DFT results

Calculations on [Au(CH₂N₅)₂]⁻(aq) (linear, singlet, ligand bound by 2 ring N; ligand, in any protonation state: 5-aminotetrazolate) with B3LYP-D4/C-PCM with no outer waters yield a N-H bond distance (most positive H) of 1.017 Å, a zero-point energy of 277.9 kJ mol⁻¹ and a co-ordination number of the gold centre of 2.